When Hf4AlC2Te (space group P-6m2) is calculated with rMS-RPBEl, the DOS within ~0.2 eV of E_F is 0.210 states/eV per atom.
We ran r²SCAN on YZrNO2 (space group I212121) (pressurized to 4 GPa) and found that its hole effective mass (harmonic mean over directions) is 1.063 m_0.
When ilmenite nickel titanium oxide (space group R-3) is calculated with r²SCAN (remark: doubtful), the hole effective mass (harmonic mean over directions) is 3.567 m_0.
When chromium selenide bromide (space group C2/m) (in the CrTeBr lattice) is calculated with r²SCAN, the highest spin moment of any atom is 3.286 μB.
We ran HISS on C2N2O6S2 (space group C2/c) (pressurized to 6 GPa) (remark: doubtful) and found that its hole effective mass (harmonic mean over directions) is 4.647 m_0.
We ran GGA-PBEsol on Au4Hf2Se5S (space group Pm) and found that its density is 9.094 g/cm^3, its avg. NN distance r_NN is 2.506 Å, its cell length a is 6.980 Å, its b-axis length is 3.689 Å, its length of lattice vector c is 11.15 Å and its lattice parameter β (conventional cell) is 91.35 deg.
When LiS2 (space group Pa-3) is calculated with GGA-PBEsol, the atomic volume is 17.5 Å³ per atom.
When CaSrCrSnO6 (space group F-43m) is calculated with GAM, the atomic volume is 12.6 Å³ per atom.
When Nb4O5 (space group P42/nmc) is calculated with GGA-PBEsol (remark: doubtful: two programs disagree under PBEsol), the 589 nm extinction coefficient is 1.717.
When cadmium(II) selenide (space group P42/mnm) (+3% (100) biaxial strain) is calculated with HSE, the calculated electronic band gap is 1.48 eV. In the lab, unstrained CdSe (phase not stated) shows a band gap of 1.7 eV (bulk macrocrystals).
When YAu2SnAl (space group P4/nmm) (in the YAu2GaAl lattice) is calculated with LAK (remark: doubtful), the DOS within ~0.2 eV of E_F is 0.262 states/eV per atom.
When Sr2Pd2SiGe5 (space group Amm2) is calculated with GGA-PBEsol, the atomic volume is 19.9 Å³ per atom.
We ran r²SCAN on Pt3Pd4 (space group R3) and found that its density is 15.94 g/cm^3, its avg. NN distance r_NN is 2.752 Å, its cell length a is 7.336 Å, its length of lattice vector c is 6.777 Å and its average nearest-neighbor distance at the 12-coordinate Pd site is 2.773 Å.
We ran r²SCAN on ScBiO4 (space group Cmmm) (-0.5% (010) biaxial strain) and found that its photon energy at which the absorption coefficient reaches 10 μm⁻¹ is 2.687 eV, its R at 589 nm is 18.88 %, its n(589 nm) is 2.503, its 589 nm extinction coefficient is 0.265, its n(193 nm) is 2.727 and its 193 nm extinction coefficient is 1.365.
When YFeB (space group P4/nmm) (+1% (001) biaxial strain) is calculated with WC, the calculated electronic band gap is 0.00 eV.
We ran BEEF-vdW on Y8AsP3Sb4 (space group I4/mmm) (remark: doubtful: it includes the strain energy of another functional's geometry) and found that its E_f is -1.28 eV/atom.
We ran r²SCAN on MgLiCuSiSTe3 (space group P1) and found that its atomic volume is 26.1 Å³ per atom.
When Cu8In3Sn (space group R3m) is calculated with HSE, the DOS within ~0.4 eV of E_F is 0.188 states/eV per atom.
We ran r²SCAN on Sr2FeZnO6 (space group Fm-3m) (pressurized to 6 GPa) and found that its DOS within ~0.2 eV of E_F is 0.422 states/eV per atom, its spin polarization ratio near the Fermi energy is -87.59 % and its highest spin moment of any atom is 2.468 μB.
When Li2KAsI6 (space group R-3) is calculated with GGA-PBEsol, the atomic volume is 37.4 Å³ per atom.
We ran GGA-PBEsol on PbSn2Se2Te (space group Cmc21) and found that its atomic volume is 29.5 Å³ per atom.
When InGa5Te3Se3 (space group Cm) (-0.5% (001) biaxial strain) is calculated with HSE06+D3(BJ), the calculated smallest valence-to-conduction band gap at the same k-point is 1.677 eV.
We ran GGA-PBEsol on Sc2In2AlN5 (space group R-3m) (R-3m order with 0% unlike pairs) and found that its calculated electronic band gap is 1.33 eV.
When C2H6Cl5SeTa (space group Cmc21) (pressurized to 1 GPa) is calculated with HSE06+D3, the atomic volume is 16.5 Å³ per atom.